DFT results

MACE-MPA-0 (machine-learned potential) gives monoclinic TiNbMo2N4 [Cm, No. 8] (remark: without LO-TO splitting) a highest zone-center phonon of 546 cm-1. LDA gives tetragonal Al2MnAg [P4/mmm, No. 123] (remark: doubtful: it includes the strain energy of another functional's geometry) a formation energy of -0.13 eV/atom. MACE-MPA-0 (machine-learned potential) gives trigonal copper aluminum ditelluride [P3m1, No. 156] (under an applied pressure of 6 GPa) a lowest optical phonon at the zone centre (negative if imaginary) of 31.12 cm⁻¹. PBE gives monoclinic PtNi3 [P2/m, No. 10] (under an applied pressure of 12 GPa) a volume of 11.8 Å³/atom.